Calculated properties

formula & case & method & remark & stable charge with the Fermi level at the VBM of amorphous In2O3 [e] & stable charge with the Fermi level at the CBM of amorphous In2O3 [e] \\
\hline
substitutional Cu on an In site near the amorphous HfO2/amorphous In2O3 interface & 3.2 Å from interface 1 on the amorphous In2O3 side & DFT (r2SCAN) & one site in one model; shallow levels aren't counted; includes a wider rearrangement of the stack & 2 & 0.00 \\